low-density a-InGaZnO4 model with ρ = 5.24 g·cm⁻³, O atom (bonded to 2 In and 1 Zn; to 2 In, 1 Ga and 1 Zn without the defect; 3.53 Å from the defect) at an O vacancy holding two H (charge +2; as one H on metal and a hydroxyl; the missing O was bonded to 2 In and 2 Zn; nearest metals Zn at 1.9 Å, Zn at 2.0 Å, In at 2.3 Å, In at 2.7 Å and Ga at 3.5 Å) by HSE06 on r2SCAN geometries (remark: such values missed their lab check; a learned potential made the glass) -> oxygen-17 quadrupolar coupling C_Q 4.91 MHz